First-principles data

Calculations on Pd$_3$In$_2$Sn$_3$ [R$\bar{3}$m] with GGA-PBEsol yield a ΔH$_f$ of -0.20 eV atom⁻¹.